{"compound": "barium tin phosphide (Ba₂SnP₂)", "space_group": "P2₁/c, #14", "method": "r²SCAN+rVV10 shifted to the HSE06 gap", "long-wavelength limit of the optical refractive index n∞": 3.36, "ε∞": 11.3, "refractive index at 589 nm": 3.79, "zero-frequency electronic birefringence Δn(0)": 0.208, "birefringence at 589 nm": 1.024, "energy at which direct absorption first reaches 1 per micrometre [eV]": 0.89}
{"compound": "strontium lead selenide (Sr₄PbSe₅)", "space_group": "I4/m, #87", "method": "r²SCAN shifted to the HSE06 gap+SOC", "long-wavelength limit of the optical refractive index n∞": 2.51, "ε∞": 6.30, "refractive index at 589 nm": 3.10, "zero-frequency electronic birefringence Δn(0)": 0.226, "birefringence at 589 nm": 1.209, "energy at which direct absorption first reaches 1 per micrometre [eV]": 2.26}